DFT results

formula  theory  remark  energy of Hf in the substitutional position above its ground-state configuration there [eV]  energy of substitutional Hf paired with an Rh-site vacancy, relative to the lowest-energy Hf state there [eV]
Hf diffusion in bulk fcc Rh  RPBE  the same calculation in r2SCAN missed its lab check  0.00  1.57